DFT results

- monoclinic GaAlN2 (Cm), Cd_{Al} center (site 2 of 3), 1 in 9: GGA-PBE (remark: doubtful: it includes the strain energy of another functional's geometry) substitution energy E_sub 5.8 eV
- alpha-quartz silica, (0001) surface plane, 12.7 Å film: r²SCAN EA 4.2 eV; vs experiment: SiO2 (amorphous): electron affinity 0.9 eV (298 K)
- 3C-silicon carbide (F-43m), In_{Si} center, 1 in 16: r²SCAN theoretical largest E_g near the Fermi energy 1.696 eV, theoretical HOMO-LUMO gap 0.000 eV; vs experiment: undoped SiC (3C, F-43m): band gap 2.2 eV (bulk)
- rhombohedral Ti2CO (R-3m), (11-20) surface plane, 9.0 Å film: LDA surface energy per unit area 3.1 J/m^2
- Cd5SSe2Te2 (R3m): PET-OMAD-S+D3(BJ) (machine-learned potential) Hill shear modulus 13.33 GPa, Young's modulus (Voigt–Reuss–Hill average) 36.83 GPa, second-order elastic constant C11 75.01 GPa, second-order elastic constant C12 42.10 GPa, second-order elastic constant C13 37.66 GPa, second-order elastic constant C33 82.07 GPa
- alpha-germanium telluride, (11-20) surface plane, 8.4 Å film: r²SCAN (remark: doubtful: it includes the strain energy of another functional's geometry) surface energy per unit area 0.2 J/m^2
- Janus SnSSe, 2D sheet, 1 layer: HSE (remark: doubtful) ionization energy 6.5 eV
- rock-salt magnesium telluride, (001) surface plane, 17.9 Å film: r²SCAN mean NN distance 2.902 Å, film thickness (nucleus to nucleus) 15.15 Å, smallest interatomic separation 2.819 Å
- cubic aluminum nitride (Fm-3m), (110) surface plane, 15.7 Å film: LAK theoretical bandgap 1.7 eV; vs experiment: bulk AlN (hexagonal): band gap 6.2 eV (300 K, direct)
- hexagonal ZrMoP (P-62m), (10-10) surface plane, 11.9 Å film: GGA-PBE (remark: doubtful: it includes the strain energy of another functional's geometry) surface energy per unit area 2.3 J/m^2
- cubic Cr6CdGe (Pm-3), Ge_{Cd}[0] center, 32-atom cell, from the pure elements: GGA-PBEsol E_f -2.8 eV
- Pb6SSe5 (C2/m): GGA-PBE length of lattice vector a 7.574 Å, b lattice parameter 13.12 Å, c-axis lattice parameter 7.575 Å, theoretical density 7.817 g/cm^3, mean NN distance 3.059 Å, conventional unit cell angle β 109.5 degrees
- tetragonal LiAg2Cd (P4/mmm), (110) surface plane, 4.5 Å film: GGA-PBEsol E_vac − E_F 3.6 eV
- tetragonal Ge2CO2 (I-4m2), 2D sheet, 1 layer: HSE06@PBE theoretical bandgap 3.1 eV
- cubic Fe4AlGeO8 (F-43m): GGA-PBEsol net spin moment 1.2 μ_B/atom
- IrSn4 (Ccce): r²SCAN (remark: doubtful) N(E) within ~0.2 eV of E_F 0.401 states/eV per atom